Computed values

transition-state theory with Eckart tunneling on CCSD(T)//ωB97X-D3(BJ) run on gas-phase conversion of GeH2(OCH3)2 to GeH(OCH3)3 via protonolysis by CH3OH with release of H2 (remark: the same calculation in ωB97M-V missed its lab check on rates; its basis overbinds saddles with such heavy atoms, so the barrier is probably too low) finished: decadic logarithm of the reaction rate constant in cm³ per molecule per second at 100 °C in the high-pressure limit = -34.3, decadic logarithm of the reaction rate constant in cm³ per molecule per second at 200 °C in the high-pressure limit = -30.3, decadic logarithm of the reaction rate constant in cm³ per molecule per second at 300 °C in the high-pressure limit = -27.5, decadic logarithm of the reaction rate constant in cm³ per molecule per second at 400 °C in the high-pressure limit = -25.6
DD-PBE0 on r2SCAN+rVV10 geometries run on perovskite-type CaTiO3 in which cerium replaces 1 of the titanium atoms in 8 formula units, P1 space group, no applied stress (remark: not checked against measurements) finished: calculated E_gap = 4.1 eV